Computed values

Tl in Ir at 800 °C and +1.5 GPa / DFT (PBEsol) (remark: positive pressure is hydrostatic tension) / E_b(solute–vacancy) 0.615 eV / relaxation volume of the impurity atom 6.06 Å3 / frequency prefactor 1.98 THz